First-principles data

AM05 gives Sb(Ta) in L12 Co3Ta [Pm-3m, no. 221] (25% Sb) a density of states within about 0.4 eV of the Fermi level of 1.206 states/eV per atom. BLYP predicts that Mo8Ta3W [Immm, no. 71] has a density of states within about 0.4 eV of the Fermi level of 0.525 states/eV per atom. HISS gives IrO4Ru [Cmmm, no. 65] a density of states within about 0.4 eV of the Fermi level of 0.261 states/eV per atom. BEEF-vdW gives a neutral Ca-on-Mg antisite in CaMg2Zn9 [C2/m] (36-atom cell) a density of states within about 0.4 eV of the Fermi level of 0.301 states/eV per atom. r²SCAN gives a sheet of WV3Se8 a density of states within about 0.4 eV of the Fermi level of 0.313 states/eV per atom, a spin polarisation near the Fermi level of 11.99 % and a largest spin moment on one atom of 1.103 μB. optB88-vdW predicts that V(Fe)^0 (next to 4 Co and 10 Fe) in Co2Fe9Pt [P4/mmm, no. 123] (24-atom cell) has a density of states within about 0.4 eV of the Fermi level of 0.810 states/eV per atom, a spin polarisation near the Fermi level of -40.31 %, a net spin moment of the cell of 52.76 μB and a largest spin moment on one atom of 2.720 μB. vdW-DF3-opt1 predicts that CsCl-type RuTi has a density of states within about 0.4 eV of the Fermi level of 0.309 states/eV per atom. HSE06 gives V(Al)^0 in AlCo3Si5 [P-1, no. 2] (36-atom cell) a density of states within about 0.4 eV of the Fermi level of 0.350 states/eV per atom.